Simulation summary

Tl2SnCl6 (space group Fm-3m), +1.5% biaxial strain in the (001) plane, other dimensions held; HSE06@PBE; theoretical smallest direct gap: 3.698 eV
Fe7Al2 (space group P-3m1), at 5 GPa; PBEsol; volume: 11.0 Å³/atom